First-principles data

Within r2SCAN molecular dynamics, one impact of a neutral 6.8 eV Xe atom on bare Pt(111) slab (incident at 30° from the normal, on a line that passes 1.73 Å from Pt at the top and 1.21 Å from Pt at the top, slab at 0 K) (remark: not checked against measurements; one trajectory, not a mean) is found to have a kinetic energy E_k of Xe after scattering from the surface of 2.45 eV, a Xe energy retention on reflection of 36.1 %, a θ_f (scattered Xe, from normal) of 47 ° and a θ_scat of reflected Xe (measured from the incident direction) of 103 °.